{"formula": "NiS6Ti3", "sg": "P-31c", "xc": "OFR2", "density of states within about 0.4 eV of the Fermi energy [states/eV per atom]": 0.450}
{"formula": "TaWSe3Te", "sg": "P3m1", "xc": "r²SCAN+rVV10", "density of states within about 0.4 eV of the Fermi energy [states/eV per atom]": 0.387}
{"formula": "Co4Ga6ScTi", "sg": "Amm2", "xc": "vdW-DF-cx", "remark": "doubtful: the average over energy may be far from the value at the Fermi level itself, and can even change the other way", "density of states within about 0.4 eV of the Fermi energy [states/eV per atom]": 0.671}
{"formula": "Cd2RuZn4", "sg": "I4/mmm", "xc": "HSE06", "density of states within about 0.4 eV of the Fermi energy [states/eV per atom]": 0.308, "formation energy referenced to the Fm-3m phases of RuZn6 and RuCd6 [meV/atom]": 58.92}
{"formula": "CaLaPdCu", "sg": "Amm2", "xc": "PBEsol", "density of states within about 0.4 eV of the Fermi energy [states/eV per atom]": 0.678}
{"formula": "AgCuS4Sb", "sg": "Imma", "case": "neutral antimony-on-copper antisite, simulation box of 28 atoms", "xc": "v2-sregTM", "density of states within about 0.4 eV of the Fermi energy [states/eV per atom]": 0.456}
{"formula": "AlPt3", "sg": "I4/mcm", "xc": "r²SCAN+SOC", "density of states within about 0.4 eV of the Fermi energy [states/eV per atom]": 0.499}
{"formula": "Ir4Mg2Si4Sr", "sg": "I-42m", "case": "neutral iridium vacancy, simulation box of 33 atoms", "xc": "r²SCAN", "density of states within about 0.4 eV of the Fermi energy [states/eV per atom]": 0.318}
{"formula": "L12 CrPt3", "case": "substitutional silicon impurity at the chromium site, 1/8 substitution", "xc": "HSE06", "density of states within about 0.4 eV of the Fermi energy [states/eV per atom]": 0.757, "spin polarization ratio near the Fermi energy [%]": 30.14, "total spin magnetic moment of the cell [Bohr magnetons]": 24.62, "largest atomic spin magnetic moment [Bohr magnetons]": 3.656}
{"formula": "UFe5Si3", "sg": "P4/mmm", "xc": "PBEsol", "remark": "doubtful", "density of states within about 0.4 eV of the Fermi energy [states/eV per atom]": 1.062, "spin polarization ratio near the Fermi energy [%]": -30.53, "largest atomic spin magnetic moment [Bohr magnetons]": 2.305}
{"formula": "Co4Ni3Pd3", "sg": "P3m1", "case": "substitutional copper impurity at the nickel site (next to 9 Ni and 3 Pd), dopant: Cu, 16.7%", "xc": "PBEsol", "density of states within about 0.4 eV of the Fermi energy [states/eV per atom]": 1.089, "spin polarization ratio near the Fermi energy [%]": -61.91, "total spin magnetic moment of the cell [Bohr magnetons]": 18.91, "largest atomic spin magnetic moment [Bohr magnetons]": 1.884}
{"formula": "Ti8MoRh23", "sg": "P4/mmm", "xc": "PBEsol", "density of states within about 0.4 eV of the Fermi energy [states/eV per atom]": 0.839}
{"formula": "LaPd4Pt2Sb", "sg": "P-4m2", "xc": "MS1", "density of states within about 0.4 eV of the Fermi energy [states/eV per atom]": 0.385}
{"formula": "Hf5N6Y", "sg": "C2/m", "xc": "HSE06", "density of states within about 0.4 eV of the Fermi energy [states/eV per atom]": 0.265}
{"formula": "AuCuRh2Sc4", "sg": "R-3m", "case": "substitutional nickel impurity at the copper site, 1/4 substitution", "xc": "EV93", "density of states within about 0.4 eV of the Fermi energy [states/eV per atom]": 0.644}
{"formula": "Al3N2P", "sg": "I-4m2", "xc": "PBEsol", "density of states within about 0.4 eV of the Fermi energy [states/eV per atom]": 0.052}
{"formula": "MgZr6Sn", "sg": "P-6m2", "case": "Ga substituting for Sn, 1 in 6", "xc": "PBEsol", "density of states within about 0.4 eV of the Fermi energy [states/eV per atom]": 0.922}
{"formula": "Fe3IrSc2", "sg": "R-3m", "xc": "r²SCAN", "density of states within about 0.4 eV of the Fermi energy [states/eV per atom]": 0.487, "spin polarization ratio near the Fermi energy [%]": -16.26, "largest atomic spin magnetic moment [Bohr magnetons]": 2.745}
{"formula": "As4BiLa5", "sg": "I4/mmm", "case": "neutral bismuth self-interstitial, simulation box of 30 atoms", "xc": "TASK", "density of states within about 0.4 eV of the Fermi energy [states/eV per atom]": 0.137}
{"formula": "CuSi3Sr", "sg": "I4mm", "case": "substitutional indium impurity at the silicon site (5-fold site), 1/27 substitution", "xc": "optB88-vdW", "density of states within about 0.4 eV of the Fermi energy [states/eV per atom]": 0.220}
{"formula": "Ti3AuH3", "sg": "Pm-3n", "case": "Bi substituting for Ti, 1 in 12", "xc": "PBEsol", "density of states within about 0.4 eV of the Fermi energy [states/eV per atom]": 0.597}
{"formula": "SrHf2N3", "sg": "Immm", "case": "neutral Sr vacancy, 30-atom cell", "xc": "r²SCAN+SOC", "density of states within about 0.4 eV of the Fermi energy [states/eV per atom]": 0.222}
{"formula": "Ru (ruthenium)", "case": "magnesium on a lattice site, 1/36 substitution", "xc": "BEEF-vdW", "density of states within about 0.4 eV of the Fermi energy [states/eV per atom]": 0.878}
{"formula": "B3Fe7", "sg": "P63mc", "case": "substitutional phosphorus impurity at the boron site, 1/12 substitution", "xc": "r²SCAN", "density of states within about 0.4 eV of the Fermi energy [states/eV per atom]": 0.535, "spin polarization ratio near the Fermi energy [%]": -37.30, "total spin magnetic moment of the cell [Bohr magnetons]": 60.51, "largest atomic spin magnetic moment [Bohr magnetons]": 2.436}
{"formula": "Pd6NiCu", "sg": "C2/m", "xc": "PBEsol", "density of states within about 0.4 eV of the Fermi energy [states/eV per atom]": 1.437, "spin polarization ratio near the Fermi energy [%]": -27.63, "largest atomic spin magnetic moment [Bohr magnetons]": 0.886}
{"formula": "LaPPd2Sb", "sg": "Cmme", "case": "substitutional copper impurity at the palladium site (5-fold site), 1/12 substitution", "xc": "r²SCAN+SOC", "density of states within about 0.4 eV of the Fermi energy [states/eV per atom]": 0.385}
{"formula": "AlCuNb", "sg": "I4mm", "case": "neutral copper-on-niobium antisite, simulation box of 27 atoms", "xc": "r²SCAN", "density of states within about 0.4 eV of the Fermi energy [states/eV per atom]": 0.406}
{"formula": "tau4-Al3FeSi2", "sg": "Pbcn", "case": "substitutional zinc impurity at the iron site, dopant: Zn, 25%", "xc": "optB86b-vdW", "density of states within about 0.4 eV of the Fermi energy [states/eV per atom]": 0.295}
{"formula": "Ba3Zn2Sn2", "sg": "C2/m", "case": "Sr substituting for Ba (8-fold site), 1 in 12", "xc": "r²SCAN", "density of states within about 0.4 eV of the Fermi energy [states/eV per atom]": 0.558}
{"formula": "Co8Ti", "sg": "C2/m", "xc": "mBEEF", "remark": "doubtful", "density of states within about 0.4 eV of the Fermi energy [states/eV per atom]": 0.625, "spin polarization ratio near the Fermi energy [%]": -55.46, "largest atomic spin magnetic moment [Bohr magnetons]": 1.688}
{"formula": "Chevrel phase CaMo6S8", "case": "substitutional phosphorus impurity at the sulfur site (next to 1 Ca and 3 Mo), 1/16 substitution", "xc": "GFN1-xTB (tight binding)", "density of states within about 0.4 eV of the Fermi energy [states/eV per atom]": 0.740}
{"formula": "Fe3O4 (iron(II,III) oxide)", "sg": "Amm2", "case": "substitutional scandium impurity at the iron site (site 1 of 2), 1/18 substitution", "xc": "r²SCAN", "density of states within about 0.4 eV of the Fermi energy [states/eV per atom]": 0.238, "spin polarization ratio near the Fermi energy [%]": -14.83, "total spin magnetic moment of the cell [Bohr magnetons]": 5, "largest atomic spin magnetic moment [Bohr magnetons]": 3.904}